TiRh4ZnCdAl [P4/mmm], 1 + 1 superlattice
functional: AM05
density of states within about 0.4 eV of the Fermi energy: 0.274 states/eV per atom